Simulation summary

| Crystal | System | Method | Remark | Stable defect charge from VBM to CBM of amorphous InGaZnO4 [e] |
|---|---|---|---|---|
| C-for-O substitution near the interface of a-SiO2 capping a-InGaZnO4 (model 2) | in the amorphous InGaZnO4, 2.0 Å away from interface 1 | r2SCAN | one site in one model; shallow levels aren't counted; includes a wider rearrangement of the stack | 4 |
| oxygen vacancy near the a-Al2O3/a-InGaZnO4 interface | mixed In/Zn coordination (2 In, 2 Zn), 5.1 Å inside a-InGaZnO4 from interface 2 | r2SCAN | one site in one model; shallow levels aren't counted; includes a wider rearrangement of the stack; a lower structure may be missing | 2 |